Computed values

HSE06 predicts that a B interstitial in ordered inverse spinel Zn₂SnO₄ (space group P4₁22, #91) (using elemental reference phases for the atomic chemical potentials) (remark: a lower state may be missing; not checked against measurements) has a formation energy with Fermi level in mid gap of -2.63 eV, a most stable charge with Fermi level in mid gap of 3 e and a formation energy with Fermi level at valence band top (charge +3) of -7.60 eV. PBEsol gives the band of the bend of OH bonded to three Hf (mixed with the bend of OH bonded to two Hf; the lower in wavenumber of 2 such; one mode per cell) at the reacting site before the step O-H* + O-HfCl3* → (O)2HfCl2* + HCl (earlier: HfCl4 binds at O-H and loses Cl as HCl; one surface proton had also moved) on OH-terminated monoclinic HfO₂(001) (7.6 bridging OH nm⁻²) (A_cell = 1.1 nm²) (remark: not checked against measurements; less sure, as it couples to atoms that were held) an infrared intensity (per cell, field normal to the surface) of 0.2 km/mol. r2SCAN gives an O atom (bonded to 2 Ga and 1 Zn; 2.35 Å from the defect) at an O vacancy with one H 3.3 Å away (charge -1; as H on metal; the missing O was bonded to 2 Ga and 1 Zn; the metals nearest to the vacant site are In at 1.5 Å, Ga at 1.8 Å, Zn at 2.1 Å, In at 3.2 Å and Ga at 3.3 Å) in amorphous InGaZnO_x (In/Ga/Zn molar ratio 1/2/1) (remark: such values missed their lab check; a learned potential made the glass; metals trap two of the electrons, and in HSE06 such forms are almost never as stable as charge +1) a quadrupole coupling C_Q of ¹⁷O of 5.40 MHz and a field-gradient asymmetry η of 0.55. HSE06 predicts that an Au substitutional complexed with a Te substitutional in c-Si (0 charge state, S = 1/2, symmetry close to Cs) has a net spin on all the Au atoms of 0.19 electrons, a net spin on all the Si atoms of 0.80 electrons and a net spin on all the Te atoms of 0.01 electrons. rev-vdW-DF2//r2SCAN+rVV10 predicts that the reaction N-AlMe(OiPr)* + N2H4 → N-Al(OiPr)(NHNH2)* + CH4 (co-reactant's ligand exchange; following N-H* + AlMe2(OiPr) → N-AlMe(OiPr)* + CH4; the grafted Al is bonded to one N and two NH2 of the surface) on β-Si₃N₄(0001) (NH₂: 6.0/nm², NH: 6.0/nm²) (lateral cell size 1.50 nm²) (remark: not checked against measurements) has an adsorption energy before reaction (negative if bound) of -0.50 eV, a reaction energy (from the separated reactants to the separated products) of -1.06 eV, a reaction energy (from the separated reactants to the adsorbed products, before desorption) of -1.21 eV and a desorption energy of the gaseous product of 0.15 eV. HSE06-D3(BJ)//r2SCAN+rVV10 predicts that the ligand transfer F* + SiCl2(CH3)2 → Cl* + SiFCl(CH3)2, which hands Cl to the added Ga atom (originally bonded to 6 F) on GaF₃(011̄2) plus one GaF₃ unit (A = 2.01 nm² per surface cell) (remark: r2SCAN+rVV10 missed its lab check on barriers; a bond has opened before the start, over an unknown barrier; a higher saddle may lie on the way; a more strongly bound state lies off this path; includes a rearrangement after desorption; the barrier may be largely the molecule's release from another site) has an overall barrier (largest rise from any state to a later one, desorption included) of 1.19 eV. PBEsol predicts that the band of the antisymmetric C-H stretch of CH3 bonded to Si (5 modes per cell) at the reacting site after the step O-H* + HfCl4 → O-HfCl3* + HCl on α-cristobalite SiO₂(101) surface with 2.4 trimethylsiloxy and 2.4 OH groups per nm² (A_cell = 1.6 nm²) (remark: not checked against measurements; one of several forms of this termination; the product may have lower forms) has an infrared intensity (per cell, field normal to the surface) of 0.5 km/mol. PBEsol ΔSCF on r2SCAN+rVV10 geometries predicts that a C atom (in C11H10Co2O5; bonded to 2 C and 2 Co) of the adsorbed product of the step CCTBA → CO* + C11H10Co2O5* (CCTBA dissociates at its Co-C bond) on pristine platinum (111) substrate (adsorbate coverage of 0.94 per nm²) (remark: its lab check passed, but had no case like this; the program warned about the relaxation's electronic state; the product may have lower forms) has a core-level C 1s binding energy (from the Fermi level, calibrated to one measured line) of 283.56 eV.